{"formula": "ZnAu₂Ti", "sg": "P4/mmm, no. 123", "xc": "MACE-MPA-0 (machine-learned potential)", "remark": "without LO-TO splitting", "highest zone-center phonon frequency [cm-1]": 209}
{"formula": "BaAs₂Bi", "sg": "C2/m, no. 12", "xc": "MACE-MPA-0 (machine-learned potential)", "remark": "without LO-TO splitting", "highest zone-center phonon frequency [cm-1]": 191}